DFT results

Crystal  Space group  Case  Functional  Remark  Result
hexagonal Ta2NbN3  P63/mmc  neutral O interstitial (O_i), pure-element reservoirs, 48-atom supercell  HSE06  doubtful: it includes the strain energy of another functional's geometry  E_f 2.22 eV
TiNb5Rh4Cu4Al2  Fmm2  -  PET-OMAD-S (machine-learned potential)  -  formation enthalpy -0.28 eV/atom